Simulation summary

TaWGe4 in Cmmm, (100) surface, 9.4 Å film by WC (remark: doubtful: it includes the strain energy of another functional's geometry) -> surface formation energy 2.00 J/m2
La5YO9 in R3, no. 146, neutral V_La (site 3 of 3), 30-atom supercell, elemental reference states by PBEsol -> defect formation enthalpy ΔH_f 12.89 eV
TiTaGe2Si2 in C2, no. 5 by PET-MAD-S 1.6 (machine-learned potential) -> incompressibility 144 GPa
AlN in F-43m, (110) surface, 10.8 Å film by PBEsol+D3(BJ) -> VBM depth below vacuum 5.64 eV [expt.: AlN (P63mc): ionisation energy = 9.5 eV (air-exposed epitaxial film, unchanged after sputter and anneal, synchrotron ARUPS)]